According to HSE06 (partly with r2SCAN force constants) + T-matrix and Boltzmann transport, an interstitial copper atom in m-hafnia (charge state +1, free-carrier scattering neglected, defect concentration 1 × 10²⁰ cm⁻³, directionally averaged) (remark: the same calculation in r2SCAN missed its lab check on dopants that give free carriers; the defect's scattering is probably a little low; the host's anharmonic force constants fit less well than usual; rough, as an atom is too loosely held to be harmonic) has a κph at 300 K for a 20 nm phonon-boundary scattering length of 4.88 W/m-K, a κph at 300 K for a 100 nm phonon-boundary scattering length of 7.34 W/m-K and a κph at 300 K for a 1000 nm phonon-boundary scattering length of 9.99 W/m-K. According to HSE06 (partly with r2SCAN force constants) + T-matrix and Boltzmann transport, bismuth incorporated on the aluminum sublattice in α-aluminum oxide [No. 167] (charge state +2, free-carrier scattering neglected, directionally averaged) (remark: the same calculation in r2SCAN missed its lab check on dopants that give free carriers; the defect's scattering is probably a little low; may not be converged in the phonon mesh) has a 300 K lattice thermal conductivity at a defect density of 1E17 cm-3 of 37.3 W/m-K, a phonon thermal conductivity at 300 K and a defect density of 1 × 10¹⁸ cm⁻³ of 36.9 W/m-K, a κph (T = 300 K, n_def = 1 × 10¹⁹ cm⁻³) of 34.0 W/m-K, a κph (T = 300 K, N_def = 1 × 10²⁰ cm⁻³) of 23.7 W/m-K and a 300 K lattice thermal conductivity at a defect density of 1E21 cm-3 of 9.43 W/m-K. According to HSE06 (partly with r2SCAN force constants) + T-matrix and Boltzmann transport, cadmium incorporated on the silicon sublattice in β-silicon nitride (charge state -2, free-carrier scattering neglected, defect concentration 1 × 10²⁰ cm⁻³, directionally averaged) (remark: the same calculation in r2SCAN missed its lab check on dopants that give free carriers; this method makes the pure crystal's conductivity far too high) has a phonon thermal conductivity at 300 K with the defect's mass mismatch but unchanged force constants of 88.9 W/m-K. At the HSE06 (partly with r2SCAN force constants) + T-matrix and Boltzmann transport level, calcium incorporated on the carbon sublattice in 3C-silicon carbide [No. 216] (off-centre Ca configuration, q = +2, n_def = 1 × 10^20 cm^-3, phonon–electron scattering omitted) (remark: the same calculation in r2SCAN missed its lab check on dopants that give free carriers; the defect's scattering is probably a little low; may not be converged in the phonon mesh; from a small supercell, whose images affect the defect strongly) shows a κph at 300 K for a 20 nm phonon-boundary scattering length of 26.6 W/m-K, a κph at 300 K for a 100 nm phonon-boundary scattering length of 51.7 W/m-K and a κph at 300 K for a 1000 nm phonon-boundary scattering length of 79.9 W/m-K. According to PBEsol (partly with r2SCAN force constants) + T-matrix and Boltzmann transport, an interstitial boron atom in tetragonal germania (charge state +3, free-carrier scattering neglected, defect concentration 1 × 10²⁰ cm⁻³, directionally averaged) (remark: the same calculation in r2SCAN missed its lab check on dopants that give free carriers; the defect's scattering is probably a little low) has a phonon thermal conductivity at 300 K including only the defect's force-constant perturbation and not its mass of 32.7 W/m-K. At the PBEsol (partly with r2SCAN force constants) + T-matrix and Boltzmann transport level, beryllium incorporated on the indium sublattice in bixbyite indium(III) oxide (In site with C2 symmetry, +3 charge state, Be off-center, free-carrier scattering neglected, defect concentration 1×10²⁰ cm⁻³) (remark: the same calculation in r2SCAN missed its lab check on dopants that give free carriers; the defect's scattering is probably a little low) shows a LTC at 300 K with the defect modelled solely by changes in interatomic force constants of 9.52 W/m-K. According to PBEsol (partly with r2SCAN force constants) + T-matrix and Boltzmann transport, molybdenum incorporated on the indium sublattice in wurtzite indium nitride (1E20 defects/cc, defect charge +3, free-carrier scattering off) (remark: the same calculation in r2SCAN missed its lab check on dopants that give free carriers; the defect's scattering is probably a little low; the change in the bonds probably reaches beyond the atoms calculated; from a small supercell, whose images affect the defect strongly; the host's gap nearly or wholly closes in this functional) has a lattice thermal conductivity perpendicular to the c axis at 300 K of 50.1 W/m-K and a phonon thermal conductivity parallel to the c-axis at T = 300 K of 50.7 W/m-K. At the HSE06 (partly with r2SCAN force constants) + T-matrix and Boltzmann transport level, an interstitial nitrogen atom in wurtzite zinc oxide (charge state +1, 2 unpaired electrons, free-carrier scattering neglected, defect concentration 1 × 10²⁰ cm⁻³, directionally averaged) (remark: the same calculation in r2SCAN missed its lab check on dopants that give free carriers; the defect's scattering is probably a little low; leaves out scattering by the defect's spin or reorientation; from a small supercell, whose images affect the defect strongly) shows a phonon thermal conductivity at 300 K including only the defect's force-constant perturbation and not its mass of 41.5 W/m-K. At the HSE06 (partly with r2SCAN force constants) + T-matrix and Boltzmann transport level, phosphorus incorporated on the beryllium sublattice in wurtzite beryllium oxide [No. 186] (charge state +1, free-carrier scattering neglected, defect concentration 1 × 10²⁰ cm⁻³, directionally averaged) (remark: the same calculation in r2SCAN missed its lab check on dopants that give free carriers; from a small supercell, whose images affect the defect strongly) shows a phonon thermal conductivity at 300 K with the defect's mass mismatch but unchanged force constants of 236 W/m-K. At the r2SCAN + T-matrix and Boltzmann transport level, yttrium incorporated on the boron sublattice in cubic boron phosphide (off-centre Y configuration with q = +2, phonon–electron scattering omitted) (remark: this method missed its lab check on dopants that give free carriers; rough, as it's largely extrapolated to long waves; rough, as its electronic state depends on the k-points; rough, as an atom is too loosely held to be harmonic; sensitive to a small gap between the defect's levels; its structure depends on the supercell's size) shows a 300 K lattice thermal conductivity at a defect density of 1E21 cm-3 of 21.2 W/m-K. At the HSE06 (partly with r2SCAN force constants) + T-matrix and Boltzmann transport level, iridium incorporated on the zinc sublattice in indium gallium zinc oxide [No. 160] (orientationally averaged, ordered configuration, 1×10²⁰ cm⁻³ defects in the +3 charge state, without scattering by free carriers) (remark: the same calculation in r2SCAN missed its lab check on dopants that give free carriers; the defect's scattering is probably a little low; the real, disordered material conducts heat much less well) shows a LTC at 300 K with the defect modelled solely by changes in interatomic force constants of 17.9 W/m-K. According to HSE06 (partly with r2SCAN force constants) + T-matrix and Boltzmann transport, copper incorporated on the gallium sublattice in alpha-gallium(III) oxide [No. 167] (neutral defect with 2 unpaired electrons, concentration 1 × 10²⁰ cm⁻³, directionally averaged) (remark: the same calculation in r2SCAN missed its lab check; leaves out scattering by the defect's spin or reorientation) has a phonon thermal conductivity at 300 K with the defect's mass mismatch but unchanged force constants of 14.7 W/m-K and a LTC at 300 K with the defect modelled solely by changes in interatomic force constants of 14.5 W/m-K. At the r2SCAN + T-matrix and Boltzmann transport level, titanium incorporated on the magnesium sublattice in magnesium oxide [No. 225] (charge state +1, 1 unpaired electron, free-carrier scattering neglected, defect concentration 1 × 10²⁰ cm⁻³) (remark: this method missed its lab check on dopants that give free carriers; the defect's scattering is probably a little low; leaves out scattering by the defect's spin or reorientation) shows a LTC at 300 K with the defect modelled solely by changes in interatomic force constants of 50.2 W/m-K. At the r2SCAN + T-matrix and Boltzmann transport level, Ta on Al's site in AlSb [F-43m] (neutral, 2 unpaired electrons) (remark: this method missed its lab check; leaves out scattering by the defect's spin or reorientation) shows a 300 K lattice thermal conductivity at a defect density of 1E17 cm-3 of 62.6 W/m-K, a phonon thermal conductivity at 300 K and a defect density of 1 × 10¹⁸ cm⁻³ of 60.6 W/m-K, a κph (T = 300 K, n_def = 1 × 10¹⁹ cm⁻³) of 48.7 W/m-K, a κph (T = 300 K, N_def = 1 × 10²⁰ cm⁻³) of 23.5 W/m-K and a 300 K lattice thermal conductivity at a defect density of 1E21 cm-3 of 7.66 W/m-K. According to HSE06 (partly with r2SCAN force constants) + T-matrix and Boltzmann transport, an interstitial gold atom in zinc-blende indium phosphide (defects of charge +1, ignoring scattering from mobile carriers) (remark: the same calculation in r2SCAN missed its lab check on dopants that give free carriers; the defect's scattering is probably a little low; rough, as an atom is too loosely held to be harmonic) has a 300 K lattice thermal conductivity at a defect density of 1E17 cm-3 of 70.3 W/m-K, a phonon thermal conductivity at 300 K and a defect density of 1 × 10¹⁸ cm⁻³ of 61.9 W/m-K, a κph (T = 300 K, n_def = 1 × 10¹⁹ cm⁻³) of 38.9 W/m-K and a κph (T = 300 K, N_def = 1 × 10²⁰ cm⁻³) of 16.3 W/m-K. At the PBEsol (partly with r2SCAN force constants) + T-matrix and Boltzmann transport level, arsenic incorporated on the tellurium sublattice in sphalerite zinc telluride (1E20 defects/cc, defect charge -1, free-carrier scattering off) (remark: the same calculation in r2SCAN missed its lab check on dopants that give free carriers; the defect's scattering is probably a little low) shows a κph at 300 K for a 20 nm phonon-boundary scattering length of 2.72 W/m-K, a κph at 300 K for a 100 nm phonon-boundary scattering length of 5.81 W/m-K and a κph at 300 K for a 1000 nm phonon-boundary scattering length of 12.3 W/m-K. At the r2SCAN + T-matrix and Boltzmann transport level, antimony incorporated on the zinc sublattice in zinc-blende ZnSe [No. 216] (defects of charge +1, ignoring scattering from mobile carriers) (remark: this method missed its lab check on dopants that give free carriers; the defect's scattering is probably a little low) shows a 300 K lattice thermal conductivity at a defect density of 1E17 cm-3 of 18.1 W/m-K, a phonon thermal conductivity at 300 K and a defect density of 1 × 10¹⁸ cm⁻³ of 17.6 W/m-K, a κph (T = 300 K, n_def = 1 × 10¹⁹ cm⁻³) of 15.1 W/m-K, a κph (T = 300 K, N_def = 1 × 10²⁰ cm⁻³) of 9.48 W/m-K and a 300 K lattice thermal conductivity at a defect density of 1E21 cm-3 of 3.95 W/m-K. At the r2SCAN + T-matrix and Boltzmann transport level, platinum incorporated on the aluminum sublattice in wurtzite aluminum nitride (charge state +1, 2 unpaired electrons, free-carrier scattering neglected, defect concentration 1 × 10²⁰ cm⁻³, directionally averaged) (remark: this method missed its lab check on dopants that give free carriers; leaves out scattering by the defect's spin or reorientation) shows a phonon thermal conductivity at 300 K with the defect's mass mismatch but unchanged force constants of 120 W/m-K. According to PBEsol (partly with r2SCAN force constants) + T-matrix and Boltzmann transport, interstitial Fe in rutile SnO2 [P42/mnm] (charge +2, 4 unpaired electrons, no free-carrier scattering, 1e20 defects/cm³) (remark: the same calculation in r2SCAN missed its lab check on dopants that give free carriers; the defect's scattering is probably a little low; leaves out scattering by the defect's spin or reorientation) has a lattice thermal conductivity perpendicular to the c axis at 300 K of 20.9 W/m-K and a phonon thermal conductivity parallel to the c-axis at T = 300 K of 33.1 W/m-K. At the HSE06 (partly with r2SCAN force constants) + T-matrix and Boltzmann transport level, an interstitial chromium atom in ZB gallium arsenide (defect conc. 1E20/cm3, q = +1, 5 unpaired e⁻, excl. free-carrier scattering) (remark: the same calculation in r2SCAN missed its lab check on dopants that give free carriers; the defect's scattering is probably a little low; leaves out scattering by the defect's spin or reorientation) shows a phonon thermal conductivity at 300 K including only the defect's force-constant perturbation and not its mass of 33.9 W/m-K. At the PBEsol (partly with r2SCAN force constants) + T-matrix and Boltzmann transport level, vanadium incorporated on the indium sublattice in zinc-blende indium arsenide [No. 216] (charge state 0, 2 unpaired spins) (remark: the same calculation in r2SCAN missed its lab check; leaves out scattering by the defect's spin or reorientation; the host's gap nearly or wholly closes in this functional) shows a 300 K lattice thermal conductivity at a defect density of 1E17 cm-3 of 20.8 W/m-K, a phonon thermal conductivity at 300 K and a defect density of 1 × 10¹⁸ cm⁻³ of 20.7 W/m-K, a κph (T = 300 K, n_def = 1 × 10¹⁹ cm⁻³) of 19.7 W/m-K, a κph (T = 300 K, N_def = 1 × 10²⁰ cm⁻³) of 14.8 W/m-K and a 300 K lattice thermal conductivity at a defect density of 1E21 cm-3 of 7.35 W/m-K. According to r2SCAN + T-matrix and Boltzmann transport, copper incorporated on the boron sublattice in c-boron nitride (net charge: -1, unpaired electrons: 1, free-carrier scattering omitted) (remark: this method missed its lab check on dopants that give free carriers; the defect's scattering is probably a little low; leaves out scattering by the defect's spin or reorientation; rough, as its electronic state depends on the k-points; the force constants are rough) has a 300 K lattice thermal conductivity at a defect density of 1E17 cm-3 of 809 W/m-K, a phonon thermal conductivity at 300 K and a defect density of 1 × 10¹⁸ cm⁻³ of 773 W/m-K, a κph (T = 300 K, n_def = 1 × 10¹⁹ cm⁻³) of 600 W/m-K and a κph (T = 300 K, N_def = 1 × 10²⁰ cm⁻³) of 269 W/m-K. At the r2SCAN + T-matrix and Boltzmann transport level, Co on Ga's site in wurtzite GaN [P63mc] (charge +2, no free-carrier scattering, 1e20 defects/cm³) (remark: this method missed its lab check on dopants that give free carriers; the defect's scattering is probably a little low; the change in the bonds probably reaches beyond the atoms calculated) shows a lattice thermal conductivity perpendicular to the c axis at 300 K of 163 W/m-K and a phonon thermal conductivity parallel to the c-axis at T = 300 K of 157 W/m-K. According to HSE06 (partly with r2SCAN force constants) + T-matrix and Boltzmann transport, a substitutional cobalt dopant in cubic diamond (carbon) (-2 charge state with 3 unpaired e⁻, excluding scattering by free carriers) (remark: the same calculation in r2SCAN missed its lab check on dopants that give free carriers; leaves out scattering by the defect's spin or reorientation; from a small supercell, whose images affect the defect strongly) has a 300 K lattice thermal conductivity at a defect density of 1E17 cm-3 of 2590 W/m-K, a phonon thermal conductivity at 300 K and a defect density of 1 × 10¹⁸ cm⁻³ of 2400 W/m-K, a κph (T = 300 K, n_def = 1 × 10¹⁹ cm⁻³) of 1650 W/m-K and a κph (T = 300 K, N_def = 1 × 10²⁰ cm⁻³) of 631 W/m-K.